Computed values

ordered In0.6Ga0.4Sb in C2, no. 5; r2SCAN; formation energy from the elements: -0.23 eV per atom